{"compound": "Ag6Al5InO12 (silver aluminum indium oxide)", "space_group": "P-31m", "method": "r2SCAN", "remark": "doubtful: it includes the strain energy of another functional's geometry", "formation energy from the elements [eV atom⁻¹]": -2.04}
{"compound": "monoclinic NaOH", "system": "under biaxial strain of +2% in the (001) plane", "method": "PBEsol", "distance from hydrogen to the furthest atom in its first coordination sphere [Å]": 0.978, "ε_zz (z normal to the (001) plane) [%]": -1.080}
{"compound": "hexagonal La2O2S", "method": "PBEsol", "remark": "without LO-TO splitting", "highest phonon wavenumber at q = 0 (without LO–TO splitting) [cm⁻¹]": 404}
{"compound": "HgSiNP", "space_group": "P3m1", "system": "+1.5% uniaxial strain along [11-20]", "method": "PBE", "total energy per atom referenced to zero strain [meV/atom]": 1.345, "axial stress under uniaxial loading (tensile positive) [GPa]": 1.675}
{"compound": "Ta3O7F", "space_group": "Cmmm", "method": "PET-OMat-S (machine-learned potential)", "volume [Å3/atom]": 12.4}
{"compound": "Co3Au3Sn2 intermetallic", "space_group": "R-3m", "method": "vdW-DF-cx", "calculated energy gap [eV]": 0.00}
{"compound": "SnSi5C6", "space_group": "P3m1", "system": "under biaxial strain of +0.75% in the (10-10) plane", "method": "r2SCAN", "volume [Å3/atom]": 11.4}
{"compound": "MgZn3O4 (magnesium zinc oxide)", "space_group": "Pmm2", "system": "10 GPa", "method": "PBEsol", "remark": "doubtful", "harmonic average of the effective mass of holes over crystal directions [m_e]": 0.627}
{"compound": "VHf2TaO8", "space_group": "Cmm2", "method": "r2SCAN", "maximum spin magnetic moment on a single atom [μB]": 1.830}
{"compound": "Al2B4N5P", "space_group": "Cm", "method": "rVV10", "formation energy from the elements [eV atom⁻¹]": -0.81}
{"compound": "SrHfSb6 (strontium hafnium antimonide)", "space_group": "Cm", "method": "r2SCAN", "remark": "doubtful: it includes the strain energy of another functional's geometry", "formation energy from the elements [eV atom⁻¹]": -0.22}
{"compound": "rock-salt ZrN", "space_group": "Fm-3m", "method": "WC", "DOS near E_F (about ±0.2 eV) [states/eV per atom]": 0.324}